Calculated properties

Task: estimate the HSE06 + transition-state theory with r2SCAN prefactors result for interstitial H in amorphous InGaZnO4 (cooled at 3 K/ps) (168-atom sample no. 2) (remark: a learned potential made the glass; the activation energy is too high, to judge by measurements).
Answer: activation energy of the defect's diffusivity (charge +1, 100 to 400 °C) 1.33 eV and log10 of the diffusivity's Arrhenius prefactor in cm²/s (charge +1, 100 to 400 °C) -0.9